First-principles data

When BP(110) [F-43m] deposited on SiC(110) [F-43m] is calculated with r2SCAN+rVV10 with dielectric-dependent hybrid r2SCAN band edges, the VBO (BP relative to SiC) is 1.69 eV.

When Bi2Se3(0001) [R-3m] deposited on RbAgO(110) [I4/mmm] is calculated with r2SCAN+rVV10 with HSE06 band edges, the VBO (Bi2Se3 relative to RbAgO) is -0.13 eV.